First-principles data

* a-InGaZnO$_{4}$ obtained at a quenching rate of 3 K ps⁻¹, O atom (bonded to 1 In, 1 Ga and 1 Zn; 3.42 Å from the defect) at interstitial H (charge -1; as a hydroxyl; nearest metals Ga at 2.3 Å, Zn at 2.5 Å, Zn at 2.6 Å, In at 3.0 Å and Zn at 3.1 Å): r²SCAN (remark: such values missed their lab check; a learned potential made the glass; it may ionize in a larger cell; metals trap two of the electrons, and in HSE06 such forms are almost never as stable as charge +1) quadrupole coupling C_Q of ¹⁷O 4.54 MHz, field-gradient asymmetry η 0.67